DFT results

tetragonal RuSrO₃ in #140, uniaxial ε_[100] = +3.6%, ε⊥ = 0
functional: DFT (PBEsol)
mean distance to the nearest neighbour: 2.106 Å
shortest distance from Ru to its first shell of neighbours: 1.978 Å
longest distance from Ru to its first shell of neighbours: 2.006 Å

ordered InTe₀.₅Se₀.₅, free-standing 2D crystal
functional: DFT (PBE)
mean distance to the nearest neighbour: 2.771 Å
height between the outermost atoms: 5.473 Å
lattice constant a: 4.219 Å
mean distance from the In site to its 4 nearest neighbours: 2.787 Å

ordered GaSb₀.₇₅As₀.₂₅ in #215, at the lattice parameters of Ga₄Sb₃P
functional: r2SCAN meta-GGA
mean distance to the nearest neighbour: 2.536 Å
mean distance from the As site to its 4 nearest neighbours: 2.488 Å

WTe₂, free-standing 2D crystal
functional: r2SCAN meta-GGA
mean distance to the nearest neighbour: 2.727 Å
height between the outermost atoms: 3.585 Å
lattice constant a: 3.560 Å
mean distance from the Te site to its 3 nearest neighbours: 2.727 Å

GeF2 in P212121, -4.5% biaxial strain in the (100) plane, other dimensions held
functional: rev-vdW-DF2
mean distance to the nearest neighbour: 1.923 Å
shortest distance from F to its first shell of neighbours: 1.919 Å
longest distance from F to its first shell of neighbours: 1.930 Å

Ga₄Na₉ in #63, (001) in-plane biaxial strain of +3%, no out-of-plane cell relaxation
functional: r2SCAN meta-GGA
mean distance to the nearest neighbour: 2.905 Å
shortest distance from Ga to its first shell of neighbours: 2.387 Å
longest distance from Ga to its first shell of neighbours: 2.466 Å

VScCl₈ in #3, at the lattice parameters of ScNbCl₈
functional: PBE+D3(BJ)
mean distance to the nearest neighbour: 2.284 Å
mean distance from the V site to its 6 nearest neighbours: 2.292 Å

GaSc₃O₆ in #146, (112̄0) in-plane biaxial strain of +3%, no out-of-plane cell relaxation
functional: r2SCAN meta-GGA
mean distance to the nearest neighbour: 2.045 Å
shortest distance from Sc to its first shell of neighbours: 2.064 Å
longest distance from Sc to its first shell of neighbours: 2.283 Å

ordered ZrS₀.₂₅Se₁.₇₅, free-standing 2D crystal, in-plane εxx = εyy = +3%
functional: DFT (PBE)
mean distance to the nearest neighbour: 2.690 Å
height between the outermost atoms: 3.109 Å
shortest distance from S to its first shell of neighbours: 2.587 Å
longest distance from S to its first shell of neighbours: 2.594 Å

anatase HfO2 in I41/amd, -3% biaxial strain in the (001) plane, other dimensions held
functional: DFT (PBE)
mean distance to the nearest neighbour: 2.012 Å
shortest distance from O to its first shell of neighbours: 2.012 Å
longest distance from O to its first shell of neighbours: 2.123 Å

VFe2Al in Fm-3m, +2% biaxial strain in the (110) plane, other dimensions held
functional: DFT (PBE)
mean distance to the nearest neighbour: 2.491 Å
shortest distance from Fe to its first shell of neighbours: 2.490 Å
longest distance from Fe to its first shell of neighbours: 2.529 Å

ordered Sn₀.₅Ge₀.₂₅Si₀.₂₅O₂ in #35, (010) in-plane biaxial strain of -3.6%, no out-of-plane cell relaxation
functional: DFT (PBEsol)
mean distance to the nearest neighbour: 1.829 Å
shortest distance from Si to its first shell of neighbours: 1.740 Å
longest distance from Si to its first shell of neighbours: 1.844 Å